- rock-salt CaO with 4 Ba for Ca in 16 formula units, one quasi-random cell, stress-free: LDA (remark: not checked against measurements) excess energy relative to 0.75 rock-salt CaO and 0.25 rock-salt BaO 185.0 meV per formula unit